Calculated properties

gas-phase reaction Zn(NiPr2)2 → Zn(NiPr2) + NiPr2 by r2SCAN-D4//PBE0-D3(BJ) (remark: not checked against measurements) => BDE_298 286.7 kJ/mol
gas-phase reaction InH3(PMe3) → InH3 + PMe3 by CCSD(T)//PBE0-D3(BJ) => BDE_298 82.3 kJ/mol
gas-phase reaction GaH2(NMe2) → GaH(NMe2) + H by ωB97M(2)//PBE0-D3(BJ) (remark: not checked against measurements) => BDE_298 345.4 kJ/mol
gas-phase reaction Hf(NH2)4 → Hf(NH2)3 + NH2 by ωB97M-V//PBE0-D3(BJ) (remark: not checked against measurements) => BDE_298 444.5 kJ/mol, ΔG (298 K, 1 bar) 398 kJ/mol, ΔG (500 K, 1 bar) 367 kJ/mol, ΔG (700 K, 1 bar) 338 kJ/mol
gas-phase reaction B(OH) → B + OH by r2SCAN-D4//PBE0-D3(BJ) (remark: not checked against measurements) => BDE_298 646.0 kJ/mol
gas-phase reaction BMeF2 → BMeF + F by CCSD(T)//PBE0-D3(BJ) (remark: not checked against measurements) => BDE_298 718.4 kJ/mol
gas-phase reaction ReBr4 → ReBr3 + Br by ωB97M-V//PBE0-D3(BJ) (remark: a ground state's spin is unsure) => BDE_298 238.4 kJ/mol, ΔG (298 K, 1 bar) 196 kJ/mol, ΔG (500 K, 1 bar) 167 kJ/mol, ΔG (700 K, 1 bar) 137 kJ/mol
gas-phase reaction RuCpH(CO)2 → RuCp(CO)2 + H by PBE0-D3(BJ) (remark: not checked against measurements) => BDE_298 303.3 kJ/mol, entropy of reaction, ΔS<sub>rxn</sub> (T = 298 K, P = 1 bar) 119 J/(mol K)
gas-phase reaction ReO3(OiPr) → ReO3 + OiPr by ωB97M-V//PBE0-D3(BJ) (remark: not checked against measurements) => BDE_298 402.1 kJ/mol, ΔG (298 K, 1 bar) 348 kJ/mol, ΔG (500 K, 1 bar) 309 kJ/mol, ΔG (700 K, 1 bar) 270 kJ/mol
gas-phase reaction Ir(iPr-amd)3 → Ir(iPr-amd)2 + iPr-amd, iPr-amd: N,N'-diisopropylacetamidinato by ωB97M-V//PBE0-D3(BJ) (remark: not checked against measurements) => BDE_298 316.7 kJ/mol, ΔG (298 K, 1 bar) 239 kJ/mol, ΔG (500 K, 1 bar) 185 kJ/mol, ΔG (700 K, 1 bar) 132 kJ/mol
gas-phase reaction NbI5 → NbI4 + I by r2SCAN-D4//PBE0-D3(BJ) (remark: not checked against measurements) => BDE_298 139.8 kJ/mol
gas-phase reaction SiMe3(StBu) → SiMe3 + StBu by ωB97M(2)//PBE0-D3(BJ) (remark: not checked against measurements) => BDE_298 377.8 kJ/mol
gas-phase reaction AlBr3(NHMe2) → AlBr3 + HNMe2 by r2SCAN-D4//PBE0-D3(BJ) (remark: this method missed its lab check) => BDE_298 173.3 kJ/mol
gas-phase reaction Zr(SiH3)Cl3 → ZrCl3 + SiH3 by CCSD(T)//PBE0-D3(BJ) (remark: not checked against measurements) => BDE_298 229.0 kJ/mol
gas-phase reaction InBr3(NH2Me) → InBr3 + MeNH2 by PBE0-D3(BJ) (remark: this method missed its lab check) => BDE_298 125.5 kJ/mol, entropy of reaction, ΔS<sub>rxn</sub> (T = 298 K, P = 1 bar) 150 J/(mol K)
the gas-phase reaction HfCl3Br → HfCl2Br + Cl by r2SCAN-D4//PBE0-D3(BJ) (remark: not checked against measurements) => BDE_298 505.0 kJ/mol
gas-phase reaction Nb(NtBu)(OiPr)3 → Nb(NtBu)(OiPr)2 + OiPr by r2SCAN-D4//PBE0-D3(BJ) (remark: not checked against measurements) => BDE_298 439.7 kJ/mol
gas-phase reaction BH3(NHMe2) → BH3 + HNMe2 by PBE0-D3(BJ) (remark: this method missed its lab check) => BDE_298 161.6 kJ/mol, entropy of reaction, ΔS<sub>rxn</sub> (T = 298 K, P = 1 bar) 155 J/(mol K)
gas-phase reaction AsCl2(NMe2) → AsCl2 + NMe2 by r2SCAN-D4//PBE0-D3(BJ) (remark: not checked against measurements) => BDE_298 228.9 kJ/mol
gas-phase reaction GeH3(SiMe3) → GeH3 + SiMe3 by PBE0-D3(BJ) => BDE_298 306.7 kJ/mol, entropy of reaction, ΔS<sub>rxn</sub> (T = 298 K, P = 1 bar) 164 J/(mol K)
gas-phase reaction SnMe3(acac) → SnMe3 + acac, acac: acetylacetonato by ωB97M-V//PBE0-D3(BJ) (remark: not checked against measurements) => BDE_298 318.6 kJ/mol, ΔG (298 K, 1 bar) 261 kJ/mol, ΔG (500 K, 1 bar) 221 kJ/mol, ΔG (700 K, 1 bar) 181 kJ/mol
the gas-phase reaction Ga(dmp) → Ga + dmp, dmp: 3-dimethylaminopropyl by ωB97M-V//PBE0-D3(BJ) (remark: not checked against measurements) => BDE_298 286.1 kJ/mol, ΔG (298 K, 1 bar) 243 kJ/mol, ΔG (500 K, 1 bar) 212 kJ/mol, ΔG (700 K, 1 bar) 181 kJ/mol
gas-phase reaction Hf(NMe2)3(O2CH) → Hf(NMe2)3 + O2CH by ωB97M-V//PBE0-D3(BJ) (remark: not checked against measurements; the functionals disagree widely) => BDE_298 577.6 kJ/mol, ΔG (298 K, 1 bar) 524 kJ/mol, ΔG (500 K, 1 bar) 487 kJ/mol, ΔG (700 K, 1 bar) 449 kJ/mol
gas-phase reaction TaF3(OH)2 → TaF3(OH) + OH by PBE0-D3(BJ) (remark: not checked against measurements) => BDE_298 466.6 kJ/mol, entropy of reaction, ΔS<sub>rxn</sub> (T = 298 K, P = 1 bar) 163 J/(mol K)
gas-phase reaction Cu(OH) → Cu + OH by PBE0-D3(BJ) (remark: not checked against measurements) => BDE_298 290.5 kJ/mol, entropy of reaction, ΔS<sub>rxn</sub> (T = 298 K, P = 1 bar) 105 J/(mol K)
gas-phase reaction GeCl4(NCMe) → GeCl4 + MeCN, NCMe: acetonitrile by ωB97M(2)//PBE0-D3(BJ) (remark: not checked against measurements; a ligand is only loosely held) => BDE_298 7.1 kJ/mol
gas-phase reaction Ru(chd)(CO)3 → Ru(chd)(CO)2 + CO, chd: 1,3-cyclohexadiene by PBE0-D3(BJ) (remark: this method missed its lab check) => BDE_298 177.6 kJ/mol, entropy of reaction, ΔS<sub>rxn</sub> (T = 298 K, P = 1 bar) 162 J/(mol K)
gas-phase reaction SnF4(OH2) → SnF4 + H2O by CCSD(T)//PBE0-D3(BJ) (remark: not checked against measurements) => BDE_298 66.8 kJ/mol
the gas-phase reaction HfI2 → HfI + I by ωB97M-V//PBE0-D3(BJ) (remark: not checked against measurements; spin-contaminated; spin-orbit coupling is treated only roughly) => BDE_298 362.8 kJ/mol, ΔG (298 K, 1 bar) 324 kJ/mol, ΔG (500 K, 1 bar) 296 kJ/mol, ΔG (700 K, 1 bar) 268 kJ/mol
gas-phase reaction AlMe(OMe)2 → AlMe(OMe) + OMe by CCSD(T)//PBE0-D3(BJ) (remark: not checked against measurements) => BDE_298 485.6 kJ/mol
gas-phase reaction GaCl3(NH3) → GaCl3 + NH3 by ωB97M-V//PBE0-D3(BJ) (remark: this method missed its lab check) => BDE_298 126.5 kJ/mol, ΔG (298 K, 1 bar) 86 kJ/mol, ΔG (500 K, 1 bar) 58 kJ/mol, ΔG (700 K, 1 bar) 30 kJ/mol
gas-phase reaction BMe3(NMe3) → BMe3 + NMe3 by ωB97M(2)//PBE0-D3(BJ) (remark: this method missed its lab check) => BDE_298 75.8 kJ/mol